First-principles data

Formula  System  Functional  Remark  Result
Pt dopant on the interfacial Mo site of the MoSi₂(110)/Si(001) contact  2D concentration of 1.12×10¹⁴ atoms per cm²  hybrid DFT (HSE06)  another sort of site lies lower; an idealized interface; the same calculation in r2SCAN failed its lab check  ΦBn 0.75 eV; Schottky barrier height for holes 0.40 eV
tetragonal AlInAs₂(112) [zincblende (110)] on a cubic TlBr(110) substrate  -  r²SCAN+rVV10  -  interface separation energy 0.59 J/m2; closest atomic contact across the interface 2.50 Å; potential step due to the interface dipole 1.00 eV